When Ti2CO in R-3m is calculated with r2SCAN, the volume is 10 Å³/atom.
We ran r2SCAN on monoclinic MoGa2Si (molybdenum gallium silicide) in C2/c and found that its density is 6.26 g/cm³, its energy above competing phases is 123 meV/atom, its cohesive energy is 4.16 eV/atom and its states at Fermi level is 0.26 per eV per atom.
We ran the learned potential PET-MAD, at its own relaxed structure and not DFT's on monoclinic Ga2HfO5 (gallium hafnium oxide) in C2/c and found that its volume in a learned potential, at its own relaxed structure is 12.45 Å³ per atom, its formation energy in a learned potential, at its own relaxed structures is -2.540 eV per atom and its energy above rivals in a learned potential, at its own relaxed structures is 196 meV per atom.
When orthorhombic Sr2Mg3O5 (strontium magnesium oxide) in Immm is calculated with r2SCAN, the volume is 13 Å³/atom.
When Be9BO9N in Pmm2 is calculated with r2SCAN, the calculated band gap is 6.4 eV.
We ran r2SCAN+U on CuFeSc2O5 in P-6m2 (remark: the magnetic order is undecided) and found that its magnetic moment is 0.2 μB/atom.
When tetragonal Mn2Zn6As2Te5 in I-4m2 is calculated with r2SCAN+rVV10, the shear modulus is 27 GPa and the Young's modulus is 71 GPa.
When rhombohedral ZrB3 (zirconium boride) in R-3m is calculated with r2SCAN, the formation energy is -0.5 eV/atom.
We ran r2SCAN+DMFT at 600 K with a fixed double counting on trigonal Ta2MnPbLiS5 in P3m1 (double counting: fixed, kelvin: 600) and found that its magnetic ions' share of the states at the poorer edge of the gap by DMFT, taken as 0 if there is no gap or a wide band sets it is 0.00 %.
When YCdAsO in P4/nmm is calculated with HSE06, the volume is 19 Å³/atom.
We ran HSE06 on CsFeMoO5 in Cmcm and found that its calculated band gap is 2.8 eV.
We ran r2SCAN on monoclinic Ni-Zn-Al compound NiZn2Al in Pm and found that its density is 6.87 g/cm³, its energy above competing phases is 44 meV/atom, its cohesive energy is 3.11 eV/atom and its states at Fermi level is 0.31 per eV per atom.